DFT results

With r2SCAN+rVV10, we obtain for the reaction MoO2Cl2 → MoO2Cl* + Cl* at a full inhibitor layer of hexamethyldisilazane (bound by SiMe3(NHSiMe3) → Si2C6H18N* + ½ H2; 1.7 per nm²), less one molecule per cell, on bare TiN(100) slab (1.78 nm² supercell) (remark: its electronic state is in doubt) a reacting Mo-Cl distance at the transition state of 3.74 angstrom and a reacting Cl-Ti distance at the transition state of 2.77 angstrom.

Calculations on the reaction MoCl5 → MoCl4* + Cl* at a full inhibitor layer of methanethiol (bound by MeSH → CH3S* + ½ H2; 7.8 per nm²) on Mo (110), bare (1.54 nm² supercell) with r2SCAN+rVV10 (remark: an unconfirmed saddle) yield a shorter of the two reacting Mo-Cl distances at the TS of 2.78 angstrom and a transition-state Mo-Cl distance of the reacting pairs, longer of the two of 3.00 angstrom.